First-principles data

Cu on Pd(100) at −2% strain, at 340 K and 0.2 ML/s by PBE hop and exchange barriers with kinetic Monte Carlo → atoms swapped into the seed 0.0 %
Pd on Rh(100) (substrate temperature 450 K, deposition rate 0.125 ML/s) by PBE hop and exchange barriers with kinetic Monte Carlo → atoms swapped into the seed 0.0 %
Al epilayer grown at 0.5 monolayers/s on a −2%-strained Al(100) substrate held at 285 K by PBE hop and exchange barriers with kinetic Monte Carlo → atoms swapped into the seed 0.0 %
Au grown on +2%-strained Pd(100) at 300 K and a deposition rate of 0.01 ML/s by PBE hop and exchange barriers with kinetic Monte Carlo → atoms swapped into the seed 0.0 %
Ag epilayer grown at 0.05 monolayers/s on a +2%-strained Ag(100) substrate held at 260 K by PBE hop and exchange barriers with kinetic Monte Carlo → atoms swapped into the seed 0.0 %